DFT results

According to PBEsol on HSE06 geometries, the C-vacancy pair (CN–VN) in BN (F-43m, no. 216) (charge -1, spin 1/2, about Cs symmetry, nucleus: B with 4 N at 1.55 to 1.57 Å, 4.5 Å from the atom with the most spin) has an isotropic component of the boron-11 hyperfine interaction of 7.49 MHz, a ¹¹B anisotropic hyperfine constant b (A∥ = a + 2b) of 0.82 MHz, a nuclear quadrupole coupling constant of ¹¹B of -0.22 MHz and a net unpaired spin inside the atomic Voronoi polyhedron of 0.006 electrons.